## pristine monoclinic HfO2(-111), F atom (bonded to C, and to Hf of the surface) of intact adsorbed hexafluorobutadiene, coverage 0.76 per nm²
r²SCAN+rVV10 results
remark: at best metastable, as a reacted form is lower
bonded F–C distance: 1.46 Å
length of the F-Hf bond to the substrate: 2.40 Å
height above the topmost non-hydrogen atom of the adsorbate-free surface: 0.9 Å